DFT results

Within r²SCAN ΔSCF, an O atom (neighbours Zn at 1.94 Å (which has 4 O), Zn at 1.98 Å (5 O), In at 2.11 Å (5 O), In at 2.21 Å (6 O)) in amorphous In-Zn oxide (In:Zn = 1:1) (defect-free, quenched sample 6) (remark: not checked against measurements; a learned potential made the glass) is found to have an O 1s binding energy relative to the average for oxygen in the defect-free film of 0.24 eV.

Within r²SCAN ΔSCF on HSE06 geometries, an O atom (bonded to 3 Al at 1.71 to 1.95 Å; 2.1 Å from the defect's centre; 0.9 Å into the amorphous Al2O3 from the interface) at an O vacancy (charge +2; 1.9 Å into the amorphous Al2O3 from the interface) in a stack of amorphous-Al2O3/β-Ga2O3(-201) stack (remark: atoms' shifts narrowly missed their lab check; one small model of the interface; the glass has partly ordered) is found to have an E_B(O 1s, with defect) − E_B(O 1s, same atom without defect) of 1.18 eV.